According to r2SCAN+rVV10, triclinic C15H13ClN2O3 (space group P-1) has an enthalpy of formation of -0.2 eV/atom.

According to r²SCAN, hexagonal Pt4PdY (space group P-6m2) has a real part of the dielectric function at 633 nm of -9.0 and an imaginary part of the dielectric function at 633 nm of 21.

At the r²SCAN level, Na3Hg2 (space group P42/mnm) (remark: metallic, and in good metals electrons carry most of the heat) shows a K/μ of 2.15, a speed of longitudinal sound waves of 2.31 km s⁻¹, a speed of sound (transverse waves) of 1.24 km s⁻¹, a mean sound velocity vm of 1.38 km s⁻¹, a θD of 136 K and a theoretical minimum κL of 0.29 W m⁻¹ K⁻¹.

According to r2SCAN+U+rVV10, trigonal Mn2Tl3GeCl9 (space group P-3m1) has a ⟨q_Bader⟩(Tl) of 0.81 e, a ⟨q_Bader⟩(Mn) of 1.46 e, a ⟨q_Bader⟩(Ge) of 1.22 e and a ⟨q_Bader⟩(Cl) of -0.73 e.

At the r²SCAN level, monoclinic Sc3O2S2 (space group C2/m) shows a reflectivity at 450 nm of 12 %, a reflectivity at 550 nm of 8 %, a reflectivity at 633 nm of 10 % and a reflectivity at 650 nm of 11 %.

At the r2SCAN+rVV10 level, CdI2-type tin diselenide shows a B0 of 33 GPa.

According to r2SCAN+rVV10, monoclinic GaAgCl5 (space group C2/c) has a ΔE_hull of 13 meV/atom, a cohesive energy Ec of 2.85 eV/atom and a theoretical density of 3.16 g/cm³.

According to HSE06, Pd5Bi2Se2 (space group C2/m) has a calculated band gap in the presence of spin-orbit coupling of 0.00 eV.